r2SCAN predicts that Rb2Te5 in C2/m has a density of 4.74 g/cm³, an energy above competing phases of -20 meV/atom and a cohesive energy of 2.48 eV/atom.

r2SCAN gives RbAu3S2 in P-3m1 a density of 7.27 g/cm³, an energy above competing phases of -12 meV/atom and a cohesive energy of 3.35 eV/atom.

r2SCAN gives Li5Sc2Nb2C3 in P-3m1 a density of 2.77 g/cm³, a cohesive energy of 4.69 eV/atom and a states at Fermi level of 0.36 per eV per atom.

r2SCAN+U gives nickel pyrovanadate in #12 a density of 4.24 g/cm³.

r2SCAN gives MnCo2As in #63 a density of 8.04 g/cm³, an energy above competing phases of 154 meV/atom, a cohesive energy of 3.98 eV/atom and a states at Fermi level of 0.35 per eV per atom.

r2SCAN+rVV10 predicts that Tl4SnSe2S2 in Cc has a density of 7.22 g/cm³, an energy above competing phases of 15 meV/atom and a cohesive energy of 3.19 eV/atom.

r2SCAN gives Rh3Tl2S2 in #166 a density of 9.87 g/cm³, a cohesive energy of 4.18 eV/atom and a states at Fermi level of 0.58 per eV per atom.

r2SCAN+rVV10 gives Hf8B2As2Te5 in #166 a density of 10.23 g/cm³, a cohesive energy of 5.89 eV/atom and a states at Fermi level of 0.424 per eV per atom.

r2SCAN gives TlAgS in #62 a density of 7.84 g/cm³, an energy above competing phases of 13 meV/atom and a cohesive energy of 2.92 eV/atom.

r2SCAN gives KTlSeO3 in #173 a density of 5.10 g/cm³, an energy above competing phases of 18 meV/atom and a cohesive energy of 3.55 eV/atom.

r2SCAN predicts that NaNi3B2 in P6222 has a density of 6.08 g/cm³, a cohesive energy of 4.77 eV/atom and a states at Fermi level of 0.20 per eV per atom.

PBE predicts that Mg(OH)F in Pnma has a density of 2.65 g/cm³, an energy above competing phases of -14 meV/atom and a cohesive energy of 4.42 eV/atom. In experiments on Mg(OH)F (phase not stated), the density is 2.743 g/cm³ (X-ray density, X-ray cell volume).

PBE predicts that LaErSeS2 in #62 has a density of 4.95 g/cm³ and an energy above competing phases of 41 meV/atom.

r2SCAN gives ilmenite-type CuVO3 in #148 a density of 5.47 g/cm³, an energy above competing phases of -4 meV/atom and a cohesive energy of 5.33 eV/atom.

r2SCAN predicts that Ag2RuO2(AsO4) in #2 has a density of 6.10 g/cm³, an energy above competing phases of 46 meV/atom and a cohesive energy of 4.06 eV/atom.

r2SCAN+rVV10 gives NaLuMgSe3 in #160 a density of 5.12 g/cm³, an energy above competing phases of 29 meV/atom and a cohesive energy of 4.36 eV/atom.